LDA run on IrGe (P6₃/mmc) finished: average DOS within approximately ±0.4 eV of the Fermi level = 0.360 states/eV per atom
HSE06 run on RuPt₄Au (Amm2) finished: average DOS within approximately ±0.4 eV of the Fermi level = 1.006 states/eV per atom
LDA run on Ca₂Pd₂Al₂SiGe (Pm), 1 + 1 superlattice finished: average DOS within approximately ±0.4 eV of the Fermi level = 0.446 states/eV per atom
r2SCAN run on Ni₂AlB₂ (Cmmm) finished: average DOS within approximately ±0.4 eV of the Fermi level = 0.236 states/eV per atom
r2SCAN+SOC run on Ti₂Al₃Pt₃ (R3̄m), 2 + 2 superlattice (remark: doubtful: the average over energy may be far from the value at the Fermi level itself, and can even change the other way) finished: average DOS within approximately ±0.4 eV of the Fermi level = 0.592 states/eV per atom
r2SCAN-L run on Hf3Nb3Sn2 (R32), 1 + 1 superlattice finished: average DOS within approximately ±0.4 eV of the Fermi level = 1.239 states/eV per atom
LDA run on PtInSi (P4/nmm) finished: average DOS within approximately ±0.4 eV of the Fermi level = 0.336 states/eV per atom
r2SCAN run on Am2O2BrCl (P4mm), 1 + 1 superlattice (remark: doubtful) finished: average DOS within approximately ±0.4 eV of the Fermi level = 0.779 states/eV per atom, spin polarization near the Fermi level = 100 %
PBEsol run on OsAl2 (Pnma) finished: average DOS within approximately ±0.4 eV of the Fermi level = 0.365 states/eV per atom
MS0 run on Cr₃Co (Pm3̄n) finished: average DOS within approximately ±0.4 eV of the Fermi level = 0.913 states/eV per atom, spin polarization near the Fermi level = 16.29 %, highest spin magnetic moment among all atomic sites = 1.276 μB
PBEsol run on β-Sn (I4₁/amd) finished: average DOS within approximately ±0.4 eV of the Fermi level = 0.471 states/eV per atom
LDA run on Sn₂Bi₂Te₃Se₃ (Pm), 1 + 1 superlattice finished: average DOS within approximately ±0.4 eV of the Fermi level = 0.416 states/eV per atom